Simulation summary

- intermetallic ErPt4In (space group F-43m): r²SCAN modulus of elasticity in shear 60 GPa, E 163 GPa
- V5B6 (space group Cmmm): r²SCAN modulus of elasticity in shear 249 GPa, E 582 GPa
- Na5Al32Ge4 (sodium aluminum germanide) (space group P4mm): r2SCAN+rVV10 modulus of elasticity in shear 29 GPa, E 73 GPa
- TaW3 (space group Immm): r²SCAN modulus of elasticity in shear 131 GPa, E 342 GPa
- HgBe2Te3 (mercury beryllium telluride) (space group Imm2): r2SCAN+rVV10 modulus of elasticity in shear 30 GPa, E 75 GPa
- L10 CuAu: r²SCAN modulus of elasticity in shear 28 GPa, E 80 GPa; vs experimental value: CuAu (fcc, Fm-3m): Young's modulus 102.97 GPa (polycrystal)
- CuCoO2 (space group C2/m): r2SCAN+U modulus of elasticity in shear 61 GPa, E 163 GPa
- ScZr2C2N (space group Immm): r²SCAN modulus of elasticity in shear 167 GPa, E 400 GPa
- AcCoSi (space group P213): r²SCAN modulus of elasticity in shear 35 GPa, E 94 GPa
- CrSnF7 (space group P21/c): r²SCAN modulus of elasticity in shear 29 GPa, E 66 GPa
- LiZn8Be6AlS16 (space group P1): r2SCAN+rVV10 modulus of elasticity in shear 43 GPa, E 110 GPa
- intermetallic Co7IrPt24 (space group Pm-3m): r²SCAN modulus of elasticity in shear 99 GPa, E 263 GPa
- intermetallic Ca2NiCu2 (space group Cmcm): r²SCAN modulus of elasticity in shear 24 GPa, E 63 GPa
- VRu2Os3 (space group P-62m): r²SCAN modulus of elasticity in shear 197 GPa, E 498 GPa
- ZnCo2S4 (zinc cobalt sulfide) (space group Fd-3m): r²SCAN modulus of elasticity in shear 63 GPa, E 160 GPa
- Lu2TiTa2Si4 (lutetium titanium tantalum silicide) (space group P21): r²SCAN modulus of elasticity in shear 103 GPa, E 253 GPa
- ordered W0.5Mo0.5O3 (space group R3): r²SCAN modulus of elasticity in shear 26 GPa, E 63 GPa
- Mg2PdF6 (magnesium palladium fluoride) (space group P42/mnm): r²SCAN modulus of elasticity in shear 38 GPa, E 103 GPa
- Sr2HfSiO6 (space group Fm-3m): r²SCAN modulus of elasticity in shear 125 GPa, E 312 GPa
- Cd14SnSe16 (cadmium tin selenide) (space group Cm): r2SCAN+rVV10 modulus of elasticity in shear 14 GPa, E 38 GPa
- SnMo2O8 (tin molybdenum oxide) (space group P-31c): r2SCAN+rVV10 modulus of elasticity in shear 18 GPa, E 47 GPa
- zinc tin nitride (ZnSnN2) (space group P31m): r2SCAN+rVV10 modulus of elasticity in shear 67 GPa, E 175 GPa
- Ba2MnO3 (barium manganese oxide) (space group Pnma): r²SCAN modulus of elasticity in shear 34 GPa, E 90 GPa
- silver bismuth tetraiodide (AgBiI4) (space group P4122): r2SCAN+rVV10 modulus of elasticity in shear 8 GPa, E 20 GPa
- AcZr2N3 (space group P-3m1): r²SCAN modulus of elasticity in shear 133 GPa, E 323 GPa
- ZnFe7Si4O16 (space group Cm): r2SCAN+U modulus of elasticity in shear 48 GPa, E 128 GPa
- NaOH·H2O (space group P21/c): r2SCAN+rVV10 modulus of elasticity in shear 11 GPa, E 29 GPa
- Zr25Pd3Ge12 (zirconium palladium germanide) (space group P63/mcm): r²SCAN modulus of elasticity in shear 58 GPa, E 150 GPa
- Ta3B2C2 (space group P-6m2): r²SCAN modulus of elasticity in shear 179 GPa, E 454 GPa
- K12Zn6OTe11 (space group Cm): r2SCAN+rVV10 modulus of elasticity in shear 8 GPa, E 22 GPa
- intermetallic Ni24Ir5 (space group I-43m): r²SCAN modulus of elasticity in shear 80 GPa, E 215 GPa
- intermetallic Ru2Ga2Al (space group I4/mmm): r²SCAN modulus of elasticity in shear 93 GPa, E 239 GPa